Simulation summary

- OH-terminated α-cristobalite SiO2(101) with 4.9 single Si-OH groups per nm², band of the O-H stretch of hydrogen-bonded OH bonded to Si (2 modes per cell) at the reacting site before the step B-O-H* + HfCl4 → B-O-HfCl3* + HCl (earlier: BCl3 binds at O-H and loses Cl as HCl, then H2O replaces the grafted group's Cl with OH, releasing HCl (twice)), 1.6 nm² cell: r2SCAN+rVV10 (remark: such values missed their lab check in r2SCAN+rVV10) harmonic wavenumber of the lowest mode in the band 3561 cm^-1, max. harmonic freq. in the band 3596 cm^-1
- otherwise H-terminated Si(110), band of the Si-H stretch of SiH3 bonded to Si (2 modes per cell) at the reacting site after the step Si2H6(g) → Si2H5* + H* (at two bonded surface atoms (bare Si and bare Ge)), 1.3 nm² cell: r2SCAN+rVV10 (remark: the product may have lower forms) harmonic wavenumber of the lowest mode in the band 2193 cm^-1, max. harmonic freq. in the band 2215 cm^-1, harmonic frequency ω seen with the IR field perpendicular to the surface plane 2195 cm^-1, harmonic frequency for in-plane polarization 2213 cm^-1